Task: estimate the DFT-HSE06 result for trigonal RbLiSnCl$_6$ in P312, no. 149 (P = 3 GPa).
Answer: calculated VBM–CBM gap 4.43 eV

Task: estimate the AM05 result for orthorhombic HgSnBiAs in I2$_1$2$_1$2$_1$, no. 24.
Answer: calculated VBM–CBM gap 0.00 eV

Task: estimate the PBE0 result for beta-SeO2 in Pmc21.
Answer: calculated VBM–CBM gap 5.92 eV

Q: What does DFT-HSE06 give for rhombohedral CaB$_2$ZrO$_6$ in R$\bar{3}$c, no. 167?
A: The calculated VBM–CBM gap is 6.36 eV.

Task: estimate the DD-PBE0+SOC result for tetragonal CsGaS$_2$ in I4/mcm, no. 140.
Answer: calculated VBM–CBM gap 4.35 eV

Q: What does evGW@r2SCAN give for Hg2SnGeP4 in I-4?
A: The calculated VBM–CBM gap is 0.50 eV.

Q: What does DFT-HSE06 give for L12 Pt3In in Pm-3m (+2.4% uniaxial strain along [001])?
A: The calculated VBM–CBM gap is 0.00 eV.
Experiment gives unstrained Pt3In (Cu3Au type, Pm-3m) a band gap of 0 eV (a metal, no gap).

Task: estimate the r2SCANh result for cubic CaSiO$_3$ perovskite in Pm$\bar{3}$m, no. 221.
Answer: calculated VBM–CBM gap 5.85 eV

Task: estimate the SCAN result for trigonal Ca$_2$MgH$_6$ in P$\bar{3}$m1, no. 164.
Answer: calculated VBM–CBM gap 2.51 eV

Q: What does DFT-r2SCAN give for CsZn4BiAs2 in P4/mmm, tetragonal (under 2 GPa)?
A: The calculated VBM–CBM gap is 0.00 eV.

Q: What does DSH give for tetragonal Al$_2$SnTe in I$\bar{4}$2d, no. 122?
A: The calculated VBM–CBM gap is 1.67 eV.

Task: estimate the PBE0-1/3 result for cubic TaNb$_3$Ni$_4$Ga$_4$ in P$\bar{4}$3m, no. 215.
Answer: calculated VBM–CBM gap 1.00 eV

Q: What does AM05 give for monoclinic AlPt$_2$Si$_2$ in C2/m, no. 12?
A: The calculated VBM–CBM gap is 0.00 eV.

Q: What does HSE06+D3(BJ) give for rhombohedral SbN$_9$ in R$\bar{3}$, no. 148 (P = 6 GPa)?
A: The calculated VBM–CBM gap is 3.09 eV.

Task: estimate the HSE06+D3(BJ) result for triclinic TlHSe in P$\bar{1}$, no. 2.
Answer: calculated VBM–CBM gap 1.20 eV

Task: estimate the r2SCAN-L result for Sc4InGaC2 in P-6m2.
Answer: calculated VBM–CBM gap 0.00 eV